Simulation summary

TiSiO4 (P21/c), (001)-oriented surface, t_film = 9.5 Å by HISS → calculated energy band gap 4.58 eV
Hg7STe6 (I-4m2), neutral mercury vacancy defect (site 1 of 4), 28-atom cell, chemical potentials of the pure elements by SevenNet-l3i5+D3(BJ) (machine-learned potential) → ΔEf 0.77 eV
intermetallic La6Co2Pd, (11-20)-oriented slab, ~14 Å thick ({10-10} of the parent hexagonal lattice) by GGA-PBEsol → a-axis length 6.468 angstrom, b-axis length 12.06 angstrom, average nearest-neighbour interatomic distance 2.649 angstrom, z_max − z_min of the atomic positions 12.30 angstrom
Ag2Zn8Ga (C2/m), (001) surface, 19.0 Å film by HISS → density of states within about 0.2 eV of the Fermi energy 0.224 states/eV per atom
intermetallic Ti2TaRu3 (Cmmm), (010)-oriented surface, t_film = 6.5 Å by WC (remark: doubtful: it includes the strain energy of another functional's geometry) → surface energy σ 2.63 J m-2
scandium copper germanide Sc3Cu4Ge4 (Immm), lithium on the copper site, 25% Li substitution by HISS → density of states within about 0.4 eV of the Fermi energy 0.172 states/eV per atom
zirconium gallium antimonide Zr2GaSb3 (P-4m2), zinc on the gallium site, 1 in every 4 substituted by HSE → density of states within about 0.4 eV of the Fermi energy 0.318 states/eV per atom
intermetallic Sc5Fe (C2/m), (100)-oriented surface, t_film = 10.2 Å by r²SCAN → density of states within about 0.2 eV of the Fermi energy 1.103 states/eV per atom
ordered AgSe0.5S1.5 (Cc) by r²SCAN → hole conductivity effective mass (directional harmonic mean) 1.118 mₑ
La5YAs6 (C2/m), (010) surface, 12.8 Å film by HSE → valence band maximum below the vacuum level 3.45 eV
CdSiP2 (I-42d), neutral phosphorus vacancy defect, 40 atoms/cell by HSE → calculated largest energy gap near the Fermi level 0.899 eV, calculated HOMO-LUMO gap 0.000 eV [experimental value: undoped CdSiP2 (I-42d): band gap = 2.2 eV]
intermetallic CrCo3 (P63/mmc), (0001)-oriented surface, t_film = 3.9 Å by MEAM (force field) → surface energy σ 1.84 J m-2